DFT results

diffusion of the pair of substitutional P and a vacancy on Si sites in bulk tetragonal MoSi2
functional: r²SCAN
remark: this method missed its lab check
migration barrier: 0.86 eV

a single Ga adatom on Al(100)
functional: r²SCAN+rVV10
remark: this method missed its lab check on barriers
hopping diffusion barrier in the easiest direction: 0.516 eV
barrier for exchange with a surface atom: 0.367 eV

4H-SiC [#186], arsenic–nitrogen complex (As(Si)–N(i)), 4H polytype, charge 0, C1 symmetry, local vibrational mode: the highest of 2, an asymmetric C-N-Si stretch
functional: r²SCAN
harmonic wavenumber: 1310 cm-1
harmonic wavenumber (¹⁵N in place of ¹⁴N at the defect's N): 1282 cm-1
harmonic wavenumber (¹³C in place of ¹²C at a C 1.42 Å from the defect's N): 1295 cm-1

fluorinated monoclinic HfO2(-111) surface (18.3 F/nm²), In atom (bonded to 2 C, and to F of the surface) of intact adsorbed InMe3, adsorption density 0.76 nm⁻²
functional: PBEsol ΔSCF on r²SCAN+rVV10 geometries
remark: its lab check passed, but had no case like this; the surface is metastable, as it has a lower form; partly dissociated, with a bond stretched by over 18%; its calibration, in a metal, may not carry over; at best metastable, as a reacted form is lower; a bond of the surface opens
core-level In 3d5/2 binding energy (from the vacuum level of the adsorbate-free surface, calibrated to one measured line): 452.05 eV

one extra Co atom in a BPSG network with three B and two P to every 14 Si, total charge +1, sample mean over the set of cells
functional: r²SCAN
remark: the glass is a bond-switching model
Bader charge of Co (at the start of migration): 0.83 e
net spin moment (at the start of migration): 2 μB
distance from Co to its nearest atom (at the start of migration): 1.92 Å
strain energy of the glass (at the start of migration): 0.49 eV

c-In2O3, molybdenum–hydrogen complex (Mo(In)–H(i)), 6-fold O-coordinated In site, mean distance 2.19 Å, total magnetic moment 1 μB for q = +3 and 2 μB for q = +2
functional: HSE06 + one-dimensional multiphonon theory
remark: the pair isn't bound at some charges; from an extrapolated curve; such values missed their lab check badly, and real capture can be far faster
direct multiphonon capture cross-section at 300 K (electron capture at charge +3): 1.4e-14 cm²
direct multiphonon capture cross-section at 150 K (electron capture at charge +3): 1.9e-14 cm²
direct multiphonon capture cross-section at 450 K (electron capture at charge +3): 1.2e-14 cm²
direct multiphonon capture coefficient at 300 K (electron capture at charge +3): 3.5e-07 cm³/s
activation energy of the capture cross-section near 300 K (electron capture at charge +3): -0.01 eV

bare W(110), surface W atom (bonded to H and 10 W, and to 2 C of the adsorbate; 0.1 Å above the adsorbate-free surface's top heavy atom) beside intact adsorbed butanal, coverage 0.88 per nm²
functional: r²SCAN+rVV10
bond length W-H: 2.06 Å
shortest bond length W-W: 2.75 Å
longest bond length W-W: 3.20 Å
shortest bond length W-C (to the adsorbate): 2.36 Å
longest bond length W-C (to the adsorbate): 2.60 Å

Sc/V co-substituted Pca2₁ HfO2 (Sc on 3.12% of cation sites, V on 3.12% of cation sites), zero stress, single Hf30ScVO64 SQS, lowest-energy unconstrained switching path found, 32 f.u. reversed
functional: GGA-PBEsol
remark: not checked against measurements
switching barrier: 49.6 meV per formula unit